DFT results

* otherwise H-covered Ge(001)-2×1, reaction Si4H10(g) → Si2H5* + Si2H5* (dissociative adsorption) at the two atoms of one dimer (bare Ge and bare Ge), 2.56 nm² cell: transition-state theory on RPBE//r2SCAN+rVV10 (remark: r2SCAN+rVV10 missed its lab check on barriers) log10 of the rate of crossing the barrier in s⁻¹ (from the gas at 1 Torr, per free site, 300 °C) -10.3, log10 of the rate of crossing the barrier in s⁻¹ (from the gas at 1 Torr, per free site, 400 °C) -8.8, log10 of the rate of crossing the barrier in s⁻¹ (from the gas at 1 Torr, per free site, 500 °C) -7.7
* methylated amorphous SiO2 as a model for SiOCH, with 2.8 Si–CH3 nm⁻² and 1.4 OH nm⁻², pentakis(dimethylamido)tantalum adsorbed on a full inhibitor layer of bis(dimethylamino)dimethylsilane (bound by SiMe2(NMe2)2 + H* → SiC4H12N* + C2H7N; 0.7 per nm²), at a gas pressure of 10 Pa, in a 1.45 nm² simulation cell: transition-state theory on rev-vdW-DF2//r2SCAN+rVV10 (remark: not checked against measurements; one patch of a glass that a learned potential made; the slab may have a lower form; with estimated vibrations) log10 of the equilibrium fractional coverage by the intact molecule, ignoring reactions (250 °C) -10.3
* single adsorbed Cu atom on Cu(111) surface-alloyed with Au to 25% of the top layer: RPBE (remark: the same calculation in r2SCAN+rVV10 missed its lab check on metal adatoms; the added element's arrangement is assumed) adsorption energy from the free atom (negative if bound) -2.243 eV
* AlN(0001), with NH2 on three in four of the top Al atoms and NH3 on the rest, Cl atom (bonded to Al; accepting an H bond from N) of intact adsorbed AlMe2Cl, coverage 1.00 per nm²: PBEsol ΔSCF on r2SCAN+rVV10 geometries (remark: its lab check passed, but had no case like this; the slab has an unscreened polarization field; the slab's own field lowers the top's lines by roughly 0.55 eV against the substrate's) core-level Cl 2p3/2 binding energy (from the vacuum level of the adsorbate-free surface, calibrated to one measured line) 202.49 eV
* amorphous In-Zn oxide (In:Zn = 1:3), O atom (neighbours Zn at 1.89 Å (which has 4 O), Zn at 1.98 Å (5 O), In at 2.13 Å (6 O), In at 2.22 Å (4 O); 3.19 Å from the defect) at an O vacancy (charge 0; the missing O was bonded to 2 In and 2 Zn; nearest metals Zn at 1.5 Å, In at 1.9 Å, In at 2.4 Å, Zn at 2.6 Å and Zn at 3.0 Å), 1 eV broadening, energy scale calibrated to ZnO's measured peak: r2SCAN with a full core hole (remark: such values missed their lab check; a learned potential made the glass; it may ionize in a larger cell; includes a lasting rearrangement of the glass) onset of the O K-edge absorption (where the cross-section reaches 0.25 Mb) 531.68 eV, centroid of the O K-edge absorption (over 528 to 548 eV) 538.67 eV, peak energy of the O K-edge absorption (1st of 2 peaks) 537.9 eV, peak energy of the O K-edge absorption (2nd of 2 peaks) 545.6 eV
* amorphous InGaZnO4 of low density (4.75 g/cm³), O atom (bonded to 1 In, 1 Ga and 1 Zn at 1.88 to 2.30 Å), defect-free, quenched sample 8: HSE06 on r2SCAN geometries (remark: such values missed their lab check; a learned potential made the glass) quadrupole coupling C_Q of ¹⁷O 5.13 MHz
* β-Si3N4(0001) with 6.0 NH2 and 6.0 NH per nm², band of the symmetric N-H stretch of weakly hydrogen-bonded NH2 bonded to Si (2 modes per cell) at the reacting site before the step N-H* + SiMe2(NMe2)2 → N-SiMe(NMe2)2* + CH4, 1.5 nm² cell: r2SCAN+rVV10 (remark: such values missed their lab check in r2SCAN+rVV10; rough for a hydrogen-bonded group) anharmonic wavenumber (Morse estimate) 3339 cm-1
* Ru(0001) with one Ru atom 2.1 Å below the surface replaced by Ag: rev-vdW-DF2 height of Ag above the clean surface's top atoms -2.07 Å, displacement of Ag from the lattice site 0.01 Å, distance from Ag to the nearest Ru 2.68 Å, Bader charge of Ag -0.10 e, largest displacement of a host atom 0.09 Å